DFT results

Calculations on tetragonal SbB3As4 [P-4m2] with PET-MAD-S 1.6 (machine-learned potential) yield a lowest ω_opt(Γ) (< 0 if imaginary) of -72.76 cm^-1.